When an O atom (bonded to 3 Al at 1.73 to 1.86 Å; 3.0 Å from the defect's centre; 2.9 Å into the amorphous Al2O3 from the interface at the Ga face (0001) of GaN) at an O vacancy with added H (charge +1; 0.7 Å into the amorphous Al2O3 from the interface at the Ga face (0001) of GaN) in a stack of Al2O3 on GaN(0001) is calculated with HSE06 ΔSCF (remark: atoms' shifts narrowly missed their lab check; one small model of the interface; the glass has partly ordered), the O 1s core-electron binding energy shift (ΔCEBE), zeroed at the interior average of the amorphous Al$_2$O$_3$ film without the defect is -0.05 eV.

We ran HSE06 on B on Si's site next to interstitial K in α-quartz SiO2 [P3221] (charge +1, spin 1/2, about C1 symmetry, nucleus: Si with 4 O at 1.59 to 1.65 Å, 1.65 Å from the atom with the most spin) (remark: the isotropic part lacks core polarization) and found that its smallest-magnitude principal value of the ²⁹Si hyperfine tensor is 33.7 MHz, its intermediate-magnitude principal value of the ²⁹Si hyperfine tensor is 36.2 MHz and its largest-magnitude principal value of the ²⁹Si hyperfine tensor is 36.5 MHz.

When a 6-atom Zn cluster on bare RuAl(110) (unreacted with the surface) is calculated with r2SCAN+rVV10 (remark: this method missed its lab check; a larger cell may hold a lower, longer shape; the slab's magnetism may be an artefact), the energy change on going from the flat-lying to the heaped or upright form is 1.95 eV.

When an O atom (bonded to 3 In and 1 Ga at 1.94 to 2.21 Å) in a-In–Ga–Zn–O with cation ratio In:Ga:Zn = 10:1:1 (defect-free, quenched sample 6) is calculated with LAK on r2SCAN geometries (remark: such values missed their lab check; a learned potential made the glass), the ¹⁷O NMR quadrupolar coupling parameter C_Q is -2.12 MHz.

We ran PBEsol on Os on 1L 1T-HfS$_2$ (one adsorbed atom) (remark: the same calculation in r2SCAN+rVV10 missed its lab check on metal adatoms) and found that its adatom adsorption energy, E$_{ads}$ = E(slab+atom) − E(slab) − E(atom) is -6.143 eV.

We ran PBEsol on the vacancy-fluorine pair ($\mathrm{V_{O}}$–$\mathrm{F_{O}}$) in bixbyite Sc$_2$O$_3$ (in the lowest form on its migration path) (remark: the pair may not be bound; a rival form or path lies close; not checked against measurements) and found that its lowest principal value of the defect elastic dipole, q = +3, Fermi energy at the valence-band maximum (expansion positive) is 2.9 eV, its P$_2$ (principal elastic dipole components ordered P$_1$ ≤ P$_2$ ≤ P$_3$, positive = expansive), q = +3, E$_F$ = E$_{VBM}$ is 6.6 eV and its elastic dipole tensor, max. principal value (q = +3, E$_F$ at VBM, > 0 for expansion) is 8.6 eV.

When the vacancy-yttrium pair ($\mathrm{V_{O}}$–$\mathrm{Y_{Ge}}$) in quartz-type GeO$_2$ (charge +1) is calculated with r2SCAN (remark: such values missed their lab check), the ΔE$_B$(Ge 2p) w.r.t. perfect bulk (initial-state approx., 1 atom, 2.1 Å from defect center) is 1.52 eV, the initial-state O 1s ΔBE referenced to the defect-free host (1 atom, distance to defect center 2.2 Å, algebraic minimum over 2 nonequivalent sites at that distance) is 1.04 eV, the initial-state chemical shift of the oxygen 1s binding energy, referenced to the perfect lattice, for the atom with the higher value of 2 distinct kinds lying 2.2 Å from the centre of the defect is 1.16 eV, the ΔE$_B$(O 1s) w.r.t. perfect bulk (initial-state approx., 1 atom, 2.3 Å from defect center) is 0.98 eV, the ΔE$_B$(O 1s) w.r.t. perfect bulk (initial-state approx., 1 atom, 2.8 Å from defect center) is -0.94 eV and the ΔE$_B$(O 1s) w.r.t. perfect bulk (initial-state approx., 1 atom, 3.1 Å from defect center) is 0.44 eV.

We ran a mean-field microkinetic model on r2SCAN+rVV10//rev-vdW-DF2 (worse than guessing on published processes) on thermal atomic layer deposition of TiSi$_2$ on the Si-terminated C49-TiSi$_2$(021) surface, indexed with a < c < b, from Ti(C$_6$H$_6$)$_2$, followed by SiCl$_4$ and then H$_2$ (doses: 10 Pa for 2 s then 100 Pa for 10 s then 100 Pa for 10 s, with 5 s purges) (remark: this model missed its lab check; growth from the precursor alone may be false; the model has no sink for the precursor's carbon, so any that stays limits growth; no growth of TiSi2, with solid TiC favoured; that may be false, as this functional puts deposition too far uphill; the lack of growth may be false, as a ligand can't leave in the model) and found that its net Si loading per cycle at T = 400 °C is 0.052 atoms/nm² and its net Ti loading per cycle at T = 400 °C is 0.054 atoms/nm².

We ran r2SCAN ΔSCF on r2SCAN+rVV10 geometries on a C atom (bonded to 2 H and 2 C) of intact adsorbed Si(nPr)Cl3 on hydroxylated anatase TiO2(001), with 4.7 terminal OH per nm² (coverage 0.78 per nm²) (remark: its lab check passed, but had no case like this; the real surface's full reconstruction is left out) and found that its C 1s binding energy (referenced to the vacuum level of the adsorbate-free surface, calibrated to one measured line) is 289.90 eV.

When a regular Al-O bond near the interface of SiO$_2$-covered polar Al$_{0.25}$Ga$_{0.75}$N faces (0.1 Å into the amorphous SiO2 from interface 1, the metal face, (0001), of Al0.25Ga0.75N against SiO2, total charge 0, reaction: Al-O + H2 → Al-H + H-O) is calculated with r2SCAN+rVV10 (remark: one path at one site in one model; the reactants have a lower arrangement; not checked against measurements), the relative energy of the initial state (zero: separated neutral site and H$_2$ gas molecule) is 0.07 eV.

We ran rev-vdW-DF2 on HCO adsorbed on Mo(321) with an Cl precoverage of 7.2 nm⁻² (1.11 nm² cell) and found that its closest C(ads)–Mo(surf) contact is 2.13 Å, its closest O(ads)–Mo(surf) contact is 2.09 Å, its intramolecular C–H bond length of the adsorbed species is 1.10 Å and its intramolecular C–O bond length of the adsorbed species is 1.42 Å.

When an O atom (of a hydroxyl; neighbours Zn at 2.07 Å (which has 5 O), In at 2.25 Å (4 O), In at 2.27 Å (6 O); H at 0.984 Å; 0.98 Å from the defect) at an O vacancy holding two H (charge +2; as one H on metal and a hydroxyl; the missing O was bonded to 2 In and 2 Zn; nearest metals In at 1.9 Å, Zn at 2.1 Å, Zn at 2.2 Å, Ga at 3.1 Å and In at 3.2 Å) in a-In–Ga–Zn–O with cation ratio In:Ga:Zn = 1:1:4 is calculated with HSE06 ΔSCF on r2SCAN geometries (remark: a learned potential made the glass; without the cell's charged background, about 0.2 eV higher per unit of positive charge), the O 1s XPS binding energy shift vs. the mean over O atoms in the defect-free film is 0.86 eV.

When a Ga atom (bonded to 4 O and 1 H; to 4 O without the defect; 1.88 Å from the defect) at interstitial H (charge -1; as H on metal; nearest metals Zn at 1.7 Å, Ga at 1.9 Å, Zn at 2.4 Å, Ga at 2.5 Å and In at 3.4 Å) in amorphous In-Ga-Zn oxide (In:Ga:Zn = 1:2:1) is calculated with r2SCAN (remark: not checked against measurements; a learned potential made the glass; usually not the lowest form at this charge; without the cell's charged background, about 0.2 eV higher per unit of positive charge; with the core hole its sign may differ), the Ga 1s binding energy shift in the initial-state approximation, relative to the Ga mean in the pristine film is -0.15 eV and the ΔE$_B$(Ga 1s, initial state) with respect to the same site in the defect-free cell is -0.08 eV.

When an In atom (bonded to 6 O; to 5 O without the defect; 3.03 Å from the defect) at an O vacancy (charge +2; the missing O was bonded to 3 In; nearest metals In at 2.4 Å, In at 2.5 Å, In at 3.0 Å, Zn at 3.1 Å and In at 3.2 Å) in a-In–Ga–Zn–O with cation ratio In:Ga:Zn = 3:1:1 is calculated with HSE06 on r2SCAN geometries (remark: such values missed their lab check, which had only other elements; a learned potential made the glass), the indium-115 quadrupolar coupling C_Q is -141 MHz.

When a Zn atom (bonded to 5 O at 1.95 to 2.42 Å) in amorphous In-Ga-Zn oxide (In:Ga:Zn = 1:4:1) (defect-free, quenched sample 6) is calculated with LAK on r2SCAN geometries (remark: such values missed their lab check; a learned potential made the glass), the C_Q (e²qQ/h) of ⁶⁷Zn is 20.8 MHz.

We ran harmonic transition-state theory on RPBE//rev-vdW-DF2 on the reaction C2H6* → 2 CH3* on Pt(111) (remark: the reactant is unbound in this method, so this means little) and found that its log10 of the forward rate coefficient in s⁻¹ at 200 °C is -15.7, its log10 of the forward rate coefficient in s⁻¹ at 300 °C is -10.9 and its log10 of the forward rate coefficient in s⁻¹ at 400 °C is -7.6.

We ran r2SCAN on HSE06 geometries on In on Hf's site next to La on Hf's site in monoclinic HfO2 [P21/c] (charge -1, spin 1/2, about C1 symmetry, nucleus: O with 1 O at 2.12 Å and 3 Hf at 2.16 to 2.18 Å, with the most spin) (remark: this charge is never the stable one; in a test radical the isotropic part was over 25% off the all-electron value) and found that its ¹⁷O isotropic hyperfine coupling constant is -93.6 MHz and its axial component of the ¹⁷O hyperfine tensor, (A∥ − A$_{iso}$)/2 is -76.3 MHz.

When an O atom (bonded to 3 In; 2.94 Å from the defect) at an O vacancy holding one H (charge +1; as H on metal; the missing O was bonded to 2 In, 1 Ga and 1 Zn; nearest metals Ga at 1.8 Å, Zn at 2.1 Å, In at 2.2 Å, In at 2.5 Å and In at 3.4 Å) in amorphous In-Ga-Zn oxide (In:Ga:Zn = 3:2:1) is calculated with LAK on r2SCAN geometries (remark: such values missed their lab check; a learned potential made the glass), the ¹⁷O NMR quadrupolar coupling parameter C_Q is 4.10 MHz.

When (Mg, W)-codoped w-GaN with Mg on 37.5% and W on 12.5% of cation sites (stress-free, one quasi-random Ga24Mg18W6N48 cell, lowest unconstrained path found for polarization reversal in 48 formula units) is calculated with r2SCAN+rVV10, the V/N$_{cation}$ at the transition state is 24.70 Å^3, the saddle-point c/a ratio is 1.572 and the theoretical E$_g$ (at the transition state) is 0.34 eV.

When Ir(CH$_2$CHCH$_2$)* dissociation to Ir(CH$_2$CHCH)* + H* at the (100) surface of iridium is calculated with harmonic transition-state theory on optB88-vdW//rev-vdW-DF2 (remark: the same calculation in rev-vdW-DF2 missed its lab check on barriers), the log10 of the forward rate coefficient in s⁻¹ at 200 °C is 9.7, the log10 of the forward rate coefficient in s⁻¹ at 300 °C is 10.3, the log10 of the forward rate coefficient in s⁻¹ at 400 °C is 10.7 and the common logarithm of the rate constant of the back reaction in s⁻¹ per site, at 300 °C and unit coverages is 7.7.

We ran HSE06-D3(BJ) on r2SCAN+rVV10 geometries on a bilayer of GaSe-type Ga2SSe (S-Ga-Ga-Se from the bottom) on SnS2 sliding from AbC AbbA to AbC BccB stacking (sites lettered from the bottom, anions in capitals, strained to a common lattice) (remark: not checked against measurements) and found that its change in electrostatic potential difference across the slab (vacuum above minus vacuum below) is 3.4 mV and its switchable 2D polarisation (half the magnitude of the change in vertical dipole per unit area) is 0.015 pC/m.

When the reaction H2O → OH* + H* (dissociative adsorption) on unpassivated RuO$_2$(110) surface (1.18 nm² cell) is calculated with r2SCAN+rVV10 (remark: not checked against measurements; r2SCAN+rVV10's magnetism here may be an artefact), the binding energy before reaction (negative if bound) is -1.42 eV and the E(product) − E(separated reactants) is -1.55 eV.

We ran r2SCAN on an O atom (bonded to 3 Ga; 3.69 Å from the defect) at interstitial H (charge -1; as H on metal; nearest metals Ga at 1.7 Å, Ga at 2.0 Å, In at 3.1 Å, In at 3.1 Å and In at 3.3 Å) in a-InGaO (In:Ga = 1:1) (remark: such values missed their lab check; a learned potential made the glass; usually not the lowest form at this charge) and found that its ¹⁷O NMR quadrupolar coupling parameter C_Q is 5.03 MHz and its η (EFG) is 0.50.

When the aluminum-aluminum pair ($\mathrm{Al_{Si}}$–$\mathrm{Al_{Si}}$) in 4H-SiC [P6$_3$mc] (4H polytype, charge 0, spin 1, on the quasi-cubic site of Si and the quasi-cubic site of Si, about Cs symmetry, nucleus: Si with 4 C at 1.83 to 1.90 Å, 1.83 Å from the atom with the most spin) is calculated with PBEsol on HSE06 geometries (remark: the ground state is unsure; probably depends on the cell's size; the isotropic part lacks core polarization), the Fermi-contact hyperfine coupling a for silicon-29 is 7.44 MHz and the silicon-29 dipolar hyperfine coupling constant (A∥ − A$_{iso}$)/2 is -0.08 MHz.

We ran r2SCAN on r2SCAN+rVV10 geometries on a Cl atom (bonded to Al of the surface; accepting an H bond from O) of reacted SiH2Cl2 (split into ClH3OSi (with OH from the slab, with no bond to the surface) and Cl (on Al)) on hydroxylated α-Al2O3(0001), with 5.1 terminal OH and 5.1 bridging OH per nm² (coverage 0.73 per nm²) (remark: other products may be lower) and found that its ground-state QTAIM charge of Cl is -0.80 e, its final-state Bader charge of Cl, including the core-hole charge is 0.01 e and its extra electrons in the adsorbate's Bader volumes with the core hole relative to the ground state (overestimate of charge transfer) is 0.14.

When the reaction HfCl2* + F* + SiCl4(g) → HfCl3* + SiFCl3(g) at a top Hf atom (originally bonded to 6 F) on HfF4(-111) (1.78 nm² cell) is calculated with rev-vdW-DF2//r2SCAN+rVV10 (remark: not checked against measurements; a state may be metastable), the reaction energy of the ligand's uptake is 0.03 eV.

We ran DD-PBE0 on HSE06 geometries on the strontium-silicon pair ($\mathrm{Sr_{Zr}}$–$\mathrm{Si_{Zr}}$) in monoclinic ZrO$_2$ [P2$_1$/c] (charge -1, spin 1/2, about C1 symmetry, nucleus: Zr with 7 O at 2.07 to 2.28 Å, 2.17 Å from the atom with the most spin) (remark: this charge is never the stable one) and found that its net unpaired spin inside the atomic Voronoi polyhedron is -0.001 electrons.

When (Mg, Hf)-codoped w-AlN with Mg on 8.33% and Hf on 8.33% of cation sites ((0001) film at -3% biaxial strain, one quasi-random Al40Mg4Hf4N48 cell, uniform polarization reversal through the layered hexagonal structure) is calculated with HSE06 on r2SCAN+rVV10 geometries, the theoretical E$_g$ (at the transition state) is 3.23 eV.

We ran r2SCAN on an O atom (bonded to 2 In and 1 Ga; 3.75 Å from the defect) at interstitial H (charge +1; as a hydroxyl; nearest metals Ga at 2.4 Å, In at 2.6 Å, Ga at 2.7 Å, In at 2.7 Å and Ga at 2.8 Å) in a-InGaO (In:Ga = 2:1) (remark: such values missed their lab check; a learned potential made the glass) and found that its ¹⁷O NMR quadrupolar coupling parameter C_Q is 4.73 MHz and its η (EFG) is 0.25.

When the gas-phase dissociative ionization e⁻ + InBr3(SMe2) → InBr3⁺ + Me2S + 2 e⁻ is calculated with CCSD(T)//ωB97X-D3(BJ) (remark: not checked against measurements), the thermochemical threshold at 0 K is 11.36 eV.

We ran BEEF-vdW on rescaled rev-vdW-DF2 geometries on subsurface interstitial H under the Si-terminated hexagonal MoSi$_2$(10$\bar{1}$1) surface (the most weakly bound atom of an adsorbed layer of 9.8 H atoms/nm² (7 per cell), with the others left on the surface, most stable site 2.15 to 4.3 Å deep) (remark: the same calculation in rev-vdW-DF2 missed its lab check on pure metals) and found that its energy relative to adsorbed H is 1.35 eV.

We ran RPBE on a Ga dangling bond (backed by three N) near the interface of SiO2 on the polar faces of GaN (0.7 Å into the GaN from interface 1, the Ga face, (0001), of GaN against SiO2, total charge 0, reaction: among the atoms of Ga-H + HF, a step that breaks Ga-O and F-H and forms Ga-F and H-H) (remark: one path at one site in one model; a more direct path may be much lower; the H2 is bound to the site; an end point may not be fully relaxed; the top is that of the reactants' approach, before the bond breaks; more than one step, with one saddle converged; the path dips below its end; not checked against measurements) and found that its E$_{TS}$ − E$_{FS}$ is 0.84 eV.